DFT-r2SCAN run on substitutional Mg on an Ga site with added H near the amorphous Al2O3/amorphous InGaZnO4 interface, 2.3 Å into the amorphous InGaZnO4 from interface 1 (remark: one site in one model; includes a wider rearrangement of the stack; not checked against measurements) finished: binding energy (positive if bound) relative to interstitial H 4.7 Å into the amorphous InGaZnO4 (Fermi level at the VBM of amorphous InGaZnO4) = -0.14 eV, binding energy (positive if bound) relative to interstitial H 4.7 Å into the amorphous InGaZnO4 (Fermi level at mid-gap of amorphous InGaZnO4) = 0.48 eV, binding energy (positive if bound) relative to interstitial H 4.7 Å into the amorphous InGaZnO4 (Fermi level at the CBM of amorphous InGaZnO4) = 0.48 eV